WC predicts that AlIn3N4 in Pm, #6 has a volume of 14.4 Å³ per atom. TM gives IrKSe2 in P-3m1, #164 a hole mass (harmonic mean over directions) of 0.971 m_e. PET-OMAD-S (machine-learned potential) gives BaIn2SrZn2 in Cm, #8 a highest zone-centre vibration of the computed cell of 147.0 cm⁻¹ and an energy of mixing from BaZnIn and SrZnIn in the C2/m structure of 8.569 meV/atom. HSE06+D3(BJ) gives Ga4SSe3 in P63mc, #186 (+1.2% (0001) biaxial strain) a volume of 23.3 Å³ per atom. PBEsol predicts that AcKSe2 in R-3m, #166 (at the lattice parameters of AcTlSe2) has a lowest optical phonon at the zone centre (negative if imaginary) of 89.01 cm⁻¹, a mean electronic relative permittivity of 5.151, a long-wavelength refractive index (mean over directions) of 2.270 and a birefringence (extraordinary less ordinary index) of -0.289. PBEsol gives MgBi2HfO6 in R3 (+3% shear strain between [11-20] and [0001]) a calculated band gap of 2.99 eV. PET-OMAD-S (machine-learned potential) gives Al4CaRhSi2 in P4/mmm, #123 a shear modulus (Hill average) of 46.89 GPa, a Young's modulus (Hill average) of 119.3 GPa, an elastic constant C11 of 142.9 GPa, an elastic constant C12 of 52.15 GPa, an elastic constant C13 of 59.77 GPa and an elastic constant C33 of 158.1 GPa. PBEsol gives C40 CrSi2 (+4.5% strain along [11-20], no Poisson relaxation) a lowest optical phonon at the zone centre (negative if imaginary) of 195.8 cm⁻¹. r2SCAN gives Ga2Te3 in I41md, #109 (+0.75% (001) biaxial strain) a lowest optical phonon at the zone centre (negative if imaginary) of 32.93 cm⁻¹, a mean electronic relative permittivity of 6.951 and a long-wavelength refractive index (mean over directions) of 2.636. LDA predicts that Cd2Ir in Fm-3m, #225 has a lowest optical phonon at the zone centre (negative if imaginary) of 144.9 cm⁻¹. LDA gives AcKSeTe in R3m, #160 a calculated smallest direct gap of 2.244 eV. optB88-vdW gives Pb5S2SnTe4 in Pm, #6 a calculated band gap of 0.54 eV. r2SCAN gives MgHg3SSe2Te in Cm (-1.2% biaxial strain in the (100) plane) a volume of 28.8 Å³ per atom. MS-B86bl gives HfMoRhZr in P4mm, #99 a volume of 17.7 Å³ per atom. SevenNet-l3i5 (machine-learned potential) gives Pd2InGa in P4/mmm (remark: without LO-TO splitting) a highest zone-center phonon frequency of 182 cm⁻¹. LDA gives Y3Sc2GaN6 in Cmmm (remark: doubtful: it includes the strain energy of another functional's geometry) a formation energy of -1.71 eV per atom. HSE06 gives Sn3GeO8 in R-3 a calculated smallest direct gap of 2.728 eV. PET-MAD-S 1.6 (machine-learned potential) gives S3Te2Zn5 in I-4m2, #119 a formation energy of -0.80 eV per atom. BEEF-vdW predicts that GeSbScSe in P3m1, #156 has a formation energy of -0.61 eV per atom. HSE06 predicts that Lu3ScS4F4 in I4mm has a density of 7.122 g/cm³, a mean distance to the nearest neighbour of 2.497 Å, a lattice constant a of 5.178 Å, a lattice constant c of 13.46 Å, a mean distance from Sc to its 4 nearest neighbours of 2.407 Å and a mean distance from Lu to its 4 nearest neighbours of 2.386 Å. GFN1-xTB (tight binding) gives C5GeSi5Sn in P3m1, #156 a lowest optical phonon at the zone centre (negative if imaginary) of 67.84 cm⁻¹. PET-MAD-S 1.6 (machine-learned potential) predicts that AsLaRu2Si in I4mm, #107 (6 GPa) (remark: without LO-TO splitting) has a highest zone-center phonon frequency of 347 cm⁻¹. HSE06 gives In2N4ScY in R-3m, #166 a calculated smallest direct gap of 3.126 eV. HISS gives ScCu3 in Fm-3m (on the lattice of ScZn3) a calculated band gap of 0.00 eV.